1. (101) surface of α-cristobalite SiO2 with a single-silanol density of 4.9 nm⁻², Mo atom (in Cl4Mo; bonded to 4 Cl, and to O of the surface) of the adsorbed product of the step O-H* + MoCl5 → O-MoCl4* + HCl, adsorbate coverage of 0.61 per nm²: r²SCAN ΔSCF on r²SCAN+rVV10 geometries (remark: its lab check passed, but had no case like this; its calibration, in a metal, may not carry over; the product may have lower forms; less sure, as electrons probably drifted into a level that the hole pulls down; about the mean of a spin-split line; functionals disagree widely; less sure for a transition metal in a compound) core-level Mo 3d5/2 binding energy (from the vacuum level of the adsorbate-free surface, calibrated to one measured line) 238.59 eV
2. low-density amorphous structure of InGaZnO4 at 5.53 grams per cubic centimetre, Ga atom (bonded to 4 O; 3.95 Å from the defect) at interstitial H (charge -1; as a hydroxyl; nearest metals Ga at 2.4 Å, In at 2.6 Å, In at 2.7 Å, Ga at 2.7 Å and Ga at 2.9 Å): HSE06 on r²SCAN geometries (remark: such values missed their lab check; a learned potential made the glass; metals trap two of the electrons, and in HSE06 such forms are almost never as stable as charge +1) quadrupole coupling C_Q of ⁷¹Ga -20.4 MHz